{"compound": "YNi5", "space_group": "P6/mmm, no. 191", "method": "PBE", "net spin moment [μB per atom]": 0.3}
{"compound": "Sr2HfRuO6", "space_group": "C2/m, no. 12", "method": "LDA", "net spin moment [μB per atom]": 0.2}